crystal & space group & case & theory & remark & result \\
\hline
MgMnTe2 & P-3m1 & - & WC & not the ground state & net magnetic moment μ 1.22 Bohr magnetons per atom \\
CuO & - & freestanding sheet, on the lattice of SnO & PBEsol & - & E$_{vac}$ − E$_F$ 4.82 eV \\